DFT results

- Cr(CO)6 on the 0.25 ML hcp-O (2×2) precovered Ru(0001) surface, coverage 0.99 per nm², intact: vdW-DF2 (remark: at best metastable, as a reacted form is lower in r2SCAN+rVV10) shortest C-Ru bond length between adsorbate and surface 2.31 Å